DFT results

Q: What does PBEsol give for Zr2Au3 (P4/nmm)?
A: The density of states within about 0.2 eV of the Fermi level is 0.475 states/eV per atom, the shear modulus (Hill average) is 57.37 GPa, the Young's modulus (Hill average) is 153.5 GPa, the elastic constant C11 is 190.7 GPa, the elastic constant C12 is 152.0 GPa and the elastic constant C13 is 118.9 GPa.

Task: estimate the HSE06 result for delta-WN (P-6m2) (+3.6% shear strain between [1-100] and [11-20]).
Answer: density of states within about 0.2 eV of the Fermi level 0.430 states/eV per atom, mean Fermi velocity 8.361 10⁵ m/s, energy relative to the unstrained cell 10.80 meV/atom and shear stress 9.693 GPa